First-principles data

| formula | theory | shortest bond from adsorbate C to surface Ir [Å] | longest C-C bond length within the adsorbate [Å] |
|---|---|---|---|
| CH3CH2CHC adsorbed on Ir(100) | rev-vdW-DF2 | 2.15 | 1.53 |